Computed values

rhombohedral Al$_{6}$BP$_{6}$Sb (R3m) | r²SCAN | heat of formation -0.4 eV/atom